Simulation summary

Within GGA-PBEsol, Nb$_{3}$Hf$_{3}$C$_{4}$ [P3m1] is found to have a formation enthalpy of -0.59 eV/atom.